According to GGA-PBE, the (11-20) surface of wurtzite ZnS in P63mc (3.8 Å film) has a mean nearest-neighbour distance of 2.266 Å, a separation of the film's two opposite outermost atomic planes of 2.174 Å and a minimum nearest-neighbour distance of 2.266 Å.